Computed values

crystal; symmetry; system; theory; result
C7GeSi8; No. 38; neutral v_C center (site 2 of 4), periodic cell with 32 atoms; GGA-PBEsol; density of states within about 0.4 eV of the Fermi level 0.102 states/eV per atom
Ge3Ir4La2Si; No. 21; Al_Ge center (4-fold site), on 1 of 9 sublattice sites; vdW-DF-cx; density of states within about 0.4 eV of the Fermi level 0.550 states/eV per atom
Cu2LaNi3; No. 191; Mn_Cu center, on 1 of 12 sublattice sites; HSE; "density of states within about 0.4 eV of the Fermi level 0.357 states/eV per atom; spin polarisation near the Fermi level -12.41 %; net spin moment of the cell 7.896 μB; largest spin moment on one atom 4.007 μB"
S3Ti2; No. 148; Sb_S center, on 1 of 18 sublattice sites; GGA-PBEsol; density of states within about 0.4 eV of the Fermi level 0.603 states/eV per atom